{"compound": "amorphous In-Ga oxide (In:Ga = 1:1)", "system": "O atom (neighbours Ga at 1.79 Å (which has 4 O), In at 2.11 Å (5 O), In at 2.12 Å (6 O)), defect-free, quenched sample 5", "method": "HSE06 ΔSCF on r2SCAN geometries", "remark": "not checked against measurements; a learned potential made the glass", "O 1s BE shift vs. mean O BE of the defect-free film [eV]": -0.13}
{"compound": "amorphous In-Ga-Zn oxide (In:Ga:Zn = 2:1:3)", "system": "O atom (bonded to 2 In, 1 Ga and 1 Zn at 1.87 to 2.25 Å), defect-free, quenched sample 5", "method": "HSE06 on r2SCAN geometries", "remark": "such values missed their lab check; a learned potential made the glass", "¹⁷O quadrupolar coupling constant C_Q [MHz]": 3.32}
{"compound": "MoO2Cl2 on the fluorinated rutile GeO2(110) surface carrying 5.6 terminal and 5.6 bridging F atoms per nm²", "system": "adsorbed as the whole molecule, 0.93 per square nanometre", "method": "RPBE-D3//r2SCAN+rVV10", "remark": "not checked against measurements; depends on the slab's thickness; at best metastable, as a reacted form is lower in r2SCAN+rVV10", "electronic adsorption energy ΔE_ads, exothermic negative [eV]": -0.39}
{"compound": "vacuum-separated HfO2 (100) slab containing 6 cation planes and constructed from the cubic structure (space group Fm-3m)", "system": "double-sided H2O adsorption, 2 per side per 25 Å² cell", "method": "r2SCAN+rVV10", "remark": "not checked against measurements; the film left that phase as it relaxed, and what it became depends on the search; sensitive to the arrangement of H", "absolute value of the vacuum-level discontinuity across the film [eV]": 1.23}
{"compound": "zircon-type ZrSiO4", "system": "point defect Ni_Si, atoms exchanged with reservoirs of the pure elements", "method": "r2SCAN with HSE06 band edges", "remark": "not checked against measurements", "defect formation energy E^f for a mid-gap Fermi level [eV]": 7.23, "stable charge state q at midgap E_F [e]": -1}
{"compound": "Pt", "space_group": "Fm-3m", "system": "S trapped at a vacancy, S next to 8 Pt, including the vacancy's formation, S taken from S2 gas", "method": "r2SCAN+rVV10 on rescaled r2SCAN geometries", "remark": "not checked against measurements; run without spin, though r2SCAN would give the crystal moments", "solution energy E_sol excluding zero-point energy [eV]": 0.41, "solution energy including r2SCAN zero-point energy [eV]": 0.43}
{"compound": "gaseous Ti(OH)3I", "method": "ωB97X-D3(BJ)", "electric dipole moment [D]": 3.49}
{"compound": "vitreous GeSe", "system": "reaction Ge-Se + NH3 → Ge-NH2 + H-Se of one molecule with one Ge-Se bond, one typical site, bond length 2.4 Å, attacked Ge bound to 2 Se and 2 Ge, leaving Se bound to 2 Ge with a bond angle of 96°", "method": "PBE0-D3(BJ) on r2SCAN+rVV10 geometries", "remark": "the same calculation in r2SCAN+rVV10 missed its lab check on reaction energies; a learned potential made the glass; other bonds change too; the attacked bond doesn't fully break", "energy change on reaction, starting from the free gas and the gas-free glass (negative when favoured) [eV]": 1.39}
{"compound": "amorphous Ga-Zn-O with Ga:Zn = 2:1", "system": "Ga atom (bonded to 5 O; 3.51 Å from the defect) at an O vacancy holding two H (charge +2; as one H on metal and a hydroxyl; the missing O was bonded to 2 Ga and 2 Zn; nearest metals Ga at 1.9 Å, Zn at 1.9 Å, Ga at 2.4 Å, Zn at 2.5 Å and Zn at 3.3 Å)", "method": "DFT (r2SCAN)", "remark": "not checked against measurements; a learned potential made the glass; without the cell's charged background, about 0.2 eV higher per unit of positive charge; with the core hole its sign may differ", "ΔE_B(Ga 1s, initial state) with respect to the pristine-film Ga average [eV]": -0.12, "initial-state contribution to the Ga 1s binding energy shift, referenced to the same atom with no defect present [eV]": 0.22}
{"compound": "the reaction CH2CHCH2O* + O* → CH2CHCHO* + OH* on Ni(111)", "method": "r2SCAN+rVV10//rev-vdW-DF2", "remark": "not checked against measurements", "reaction energy with each species adsorbed separately [eV]": -0.25}
{"compound": "vacant O site near the boundary between a nitrided SiO2 film and the polar faces of the 4H polytype of SiC", "system": "0.6 Å into the amorphous SiO2 from interface 2, the C face, (000-1), of 4H-SiC against nitrided SiO2, total charge 0, reaction: Si-C + H2O → Si-OH + H-C", "method": "HISS", "remark": "one path at one site in one model; an end point may not be fully relaxed; may include a change elsewhere in the stack; not checked against measurements", "apparent activation energy relative to the separated neutral site and gas-phase H2O [eV]": 1.22, "energy of the reaction-path end point relative to the neutral site and H2O at infinite separation [eV]": -0.98}
{"compound": "the aqueous cleavage of the Ge-Si bond of Ge(OH)3-SiH3 (a cluster model of SiGe) by NH2O⁻", "system": "3 further explicit waters, etchant at 1 mol/L, associative path", "method": "r2SCAN-D4/SMD//B3LYP-D4", "remark": "this method missed its lab check", "reactant-complex free energy at 25 °C, referenced to the free reactants [kJ mol⁻¹]": -19.0, "ΔG‡(TS1) vs. separated reactants (Ge–O formation, 25 °C) [kJ mol⁻¹]": -5.9, "ΔG(INT1, adduct) at 25 °C relative to separated reactants [kJ mol⁻¹]": -6.5, "Gibbs energy of the Ge–Si cleavage transition state (TS2) at 25 °C measured from the reactants at infinite separation [kJ mol⁻¹]": 86.9, "relative free energy of the bond-cleaved second intermediate bearing a new group on its center (25 °C, sum of isolated reactants set to zero) [kJ mol⁻¹]": 75.1, "free energy of the H-transfer transition state TS3 relative to the isolated reactants at 25 °C [kJ mol⁻¹]": 68.0}
{"compound": "monoclinic HfO2(001) on amorphous SiO2", "system": "O atom (bonded to 1 H at 0.96 Å, 1 Si at 1.69 Å and 1 Hf at 2.40 Å; bonded to the added H; 1.0 Å into the amorphous SiO2 from the interface) at an O vacancy with added 2 H (charge +4; 0.5 Å into the amorphous SiO2 from the interface) in a stack", "method": "PBEsol ΔSCF on HSE06 geometries", "remark": "atoms' shifts narrowly missed their lab check; one small model of the interface; atoms move off their sites; the passivant doesn't stay bonded at the defect", "O 1s core-level shift (CLS) referenced to the same atom in the defect-free cell [eV]": 4.10, "initial-state component of the O 1s CLS vs. the same atom in the defect-free cell [eV]": 3.32, "final-state relaxation contribution to the O 1s BE shift vs. the same atom with no defect [eV]": 0.78}
{"compound": "hexagonal La2O3", "system": "point defect Be_La", "method": "DFT (r2SCAN)", "Bader charge of the Be atom in charge state +2 [e]": 1.76, "Bader charge of the Be atom in charge state +1 [e]": 1.75, "Bader charge of the Be atom in charge state -1 [e]": 1.75}
{"compound": "TiSi", "space_group": "Pnma", "system": "point defect Sc_Ti", "method": "PBEsol on r2SCAN geometries", "remark": "not checked against measurements", "defect formation energy of dissolved Sc, chemical potentials fixed by bulk Sc and bulk Ti [eV]": 0.20}
{"compound": "HfZrO4", "space_group": "Pc", "system": "point defect W_Hf, polar orthorhombic phase, Hf and Zr in alternate (001) planes, charge +1, spin 1/2, about C1 symmetry, nucleus: Hf with 7 O at 2.02 to 2.26 Å, 3.79 Å from the atom with the most spin", "method": "r2SCAN on HSE06 geometries", "remark": "hardly checked against measurements for such a metal; the isotropic part lacks core polarization", "¹⁷⁷Hf Fermi contact hyperfine interaction [MHz]": 2.10, "axial part (A∥ − A_iso)/2 of the ¹⁷⁷Hf hyperfine tensor [MHz]": 0.26}
{"compound": "clean diamond(100)-(2×1) surface with symmetric dimers", "system": "etch step CHF3(g) → CF2 (near the surface, with no covalent bond to it) + F (on 1 C) + H (on 1 C) (CHF3 breaking its C-F bond), A_cell = 1.01 nm²", "method": "HSE06-D3(BJ)//r2SCAN+rVV10", "remark": "not checked against measurements; other bonds change too; r2SCAN+rVV10's magnetism here may be an artefact", "activation energy from the adsorbed state [eV]": 1.85, "energy of the transition state with respect to the infinitely separated reactants [eV]": 1.67, "reverse barrier [eV]": 2.35, "overall energy barrier (largest rise from any state to a later one) [eV]": 1.85}
{"compound": "bare Co(0001)", "system": "adsorbed product of the step ZnEt2 → ZnEt* + Et*, coverage 1.19 per nm²", "method": "r2SCAN on r2SCAN+rVV10 geometries", "remark": "the product may have lower forms", "work function of the adsorbate-covered surface [eV]": 4.29}
{"compound": "the aqueous cleavage of the Si-O bond of SiF3-OSiH3 (a cluster model of SiO2) by H2F3⁻", "system": "3 further explicit waters, etchant at 1 mol/L, associative path", "method": "ωB97M-V/SMD//B3LYP-D4", "remark": "this method missed its lab check", "electronic energy of the second transition state relative to the separated reactants (Si-F forms and 4 H transfers) [kJ/mol]": -69.2, "electronic energy of the silicon–oxygen bond cleavage transition state (TS3) referenced to the infinitely separated reactants [kJ mol⁻¹]": -87.3}
{"compound": "bare Mo(110)", "system": "intact adsorbed SO2, coverage 0.89 per nm²", "method": "r2SCAN on r2SCAN+rVV10 geometries", "remark": "at best metastable, as a reacted form is lower", "work function of the adsorbate-covered surface [eV]": 4.65}
{"compound": "N on O's site near the interface of amorphous HfO2 on amorphous InGaZn4O7", "system": "4.0 Å into the amorphous InGaZn4O7 from interface 2, at a site bonded to 1 Ga + 2 Zn", "method": "HISS", "remark": "one site in one model; a metastable level in HSE06; the same calculation in HSE06 missed its lab check", "ε(+1/0) − E_VBM, a-InGaZn4O7 [eV]": 2.20}
{"compound": "quartz (SiO2)", "space_group": "P3221", "system": "(P_Si + O_i) complex, spin-polarized, total moment 1 μB at charge state 0 and 0 μB at charge state -1, not the lowest-energy structure but a metastable one at charge state 0", "method": "HISS", "remark": "one vibration describes it poorly; from an extrapolated curve; such barriers missed their lab check, and real ones can be far lower", "ΔE_b for hole capture, q = -1 (classical, from potential energy curves along the configuration coordinate) [eV]": 0.53}
{"compound": "TiSi2", "space_group": "Fddd", "system": "freestanding 0.87 nm (111) film, a < b < c setting, 14 atomic layers, Si-terminated on both faces with the cut 0.28 Å above the next Si layer, ordered N adlayer of 4.4 atoms/nm² on the top face, 300 K, current along [10-1]", "method": "RPBE on rescaled r2SCAN geometries", "remark": "not checked against measurements; for the clean film: partly reconstructed from the ideal cut", "ballistic conductance relative to the clean film along the same crystal direction": 0.881}
{"compound": "4H-SiC", "space_group": "P63mc", "system": "Pd on Si's site, 4H polytype, charge 0, spin 1, on the hexagonal site of Si, about Cs symmetry, nucleus: C with 4 Si at 1.88 to 1.89 Å, 4.76 Å from the atom with the most spin, mean of 3 alike", "method": "hybrid DFT (HSE06)", "remark": "the ground state is unsure", "carbon-13 contact hyperfine coupling [MHz]": 7.35, "anisotropic ¹³C HFC A_aniso (A∥ = A_iso + 2A_aniso) [MHz]": 1.43, "spin-up minus spin-down electron count in the atom's Voronoi cell [electrons]": 0.026, "s contribution to the site's PAW-sphere spin magnetisation [electrons]": 0.002, "atomic p spin population ρ_p (PAW sphere) [electrons]": 0.014}
{"compound": "reaction of [Pd(C3H4N2)(H2O)3]²⁺ with C3H4N2 in water to give [Pd(C3H4N2)2(H2O)2]²⁺ and H2O", "system": "ligand, in any protonation state: imidazole", "method": "ωB97M-V/C-PCM//B3LYP-D4 with no outer waters", "remark": "the same calculation in ωB97M-V/SMD missed its lab check", "log10 K_assoc at T = 25 °C": 15.3}
{"compound": "Cu(111) with a quarter monolayer of C", "method": "r2SCAN+rVV10", "remark": "the added element's arrangement is assumed", "workfunction [eV]": 5.76}
{"compound": "diffusion of the pair of substitutional S and a vacancy on Al sites along the Σ3 (112)[1-10] symmetric tilt grain boundary in L12 Al3Sc", "method": "DFT (r2SCAN)", "remark": "not checked against measurements", "migration energy along [1-10] [eV]": 1.55, "migration energy along [11-1] [eV]": 1.85, "lowest activation energy for migration along the boundary minus that in the bulk [eV]": 0.15, "migration barrier in the easiest direction minus the bulk's, plus the segregation energy [eV]": -1.68}
{"compound": "amorphous multicomponent oxide with In, Ga and Zn cations in a mole ratio of 2:3:1", "system": "O atom (neighbours Ga at 1.81 Å (which has 4 O), Ga at 1.86 Å (4 O), In at 2.12 Å (6 O); 2.06 Å from the defect) at an O vacancy (charge +2; the missing O was bonded to 1 In and 2 Ga; nearest metals Ga at 2.3 Å, Ga at 2.4 Å, In at 2.6 Å, Zn at 2.8 Å and Ga at 3.1 Å)", "method": "DFT (r2SCAN)", "remark": "such values missed their lab check; a learned potential made the glass; includes a lasting rearrangement of the glass", "¹⁷O quadrupolar coupling constant C_Q [MHz]": 5.00, "quadrupolar asymmetry": 0.51}
{"compound": "interfacial diffusion of Hf at the Rh(111)/α-quartz SiO2(0001) coincidence interface with O termination", "system": "13:4 surface unit cells, twist angle 13.9°, in-plane strain in SiO2 of -1.5% and -1.5%", "method": "DFT (PBEsol)", "remark": "the same calculation in r2SCAN missed its lab check; an idealized interface", "energy penalty for substitutional occupancy by Hf relative to its most stable state there [eV]": 0.00}
{"compound": "rock-salt MgO supercell with 2 of its 16 Mg atoms replaced by Cd", "system": "one quasi-random cell, stress-free, space group Fmmm, pseudocubic axes a ≤ b ≤ c", "method": "DFT-LDA", "remark": "the same calculation in r2SCAN+rVV10 missed its lab check", "frequency of the a-polarised soft phonon [cm^-1]": 313, "b-axis soft-mode frequency [cm^-1]": 313, "soft-mode frequency along the c axis [cm^-1]": 302, "soft-mode share of the a-axis lattice permittivity": 0.18, "proportion of the ionic dielectric response along b arising from the soft phonon": 0.18, "soft-mode fraction of the ionic dielectric tensor component ε_ion,cc": 0.24}
{"compound": "gas-phase reaction Ir(Me-amd)(CO) + CH4 → IrH(Me-amd)(CH3)(CO)", "system": "Me-amd: N,N'-dimethylacetamidinate", "method": "ωB97X-D3(BJ)", "Ir Hirshfeld charge (product) [e]": 0.20}
{"compound": "gas-phase ligand exchange Ni(Me-amd)2 + AlH3 → NiH(Me-amd) + AlH2(Me-amd)", "system": "Me-amd: N,N'-dimethylacetamidinate", "method": "PBE0-D3(BJ)//ωB97X-D3(BJ)", "remark": "not checked against measurements", "TS enthalpy at 298 K vs. separated reactants (triplet path, step 2 of 2) [kJ mol⁻¹]": -166.7}